[r²SCAN] Na3ScF6(001) surface (P21/c), 4.1 Å thick layer: valence band maximum below the vacuum level = 7.56 eV